- BaTe3 (201) surface [P-421m]: r2SCAN+rVV10 (remark: perhaps lowered by a distortion) surface energy 0.47 J/m²
- chalcopyrite AlAgTe2: r2SCAN+rVV10 lattice thermal conductivity along a at 300 K by the Boltzmann equation in r2SCAN 1.55 W/(m K), lattice thermal conductivity along b at 300 K by the Boltzmann equation in r2SCAN 1.55 W/(m K), lattice thermal conductivity along c at 300 K by the Boltzmann equation in r2SCAN 1.44 W/(m K), free path beyond which half of the heat is carried at 300 K by the Boltzmann equation in r2SCAN 45.0 nm, mean lattice thermal conductivity with one isotope of each element at 300 K by the Boltzmann equation in r2SCAN 1.52 W/(m K), share of the heat-carrying phonons' scattering that is by four-phonon collisions at 300 K by the Boltzmann equation in r2SCAN 26.5 %